Calculated properties

Li2Th(CN2)3 in P6322 was studied in r2SCAN meta-GGA, where its mean atomic volume equals 12.9 A^3/atom.
Within r2SCAN meta-GGA, Cr2S3 in C2/m is found to have a mean atomic volume of 17.6 A^3/atom.
LaAu4 in I4/mmm was studied in r2SCAN+rVV10, where its mean atomic volume equals 21.3 A^3/atom.
RbNi2Si2 in I4/mmm was studied in DFT (PBEsol), where its mean atomic volume equals 20.1 A^3/atom.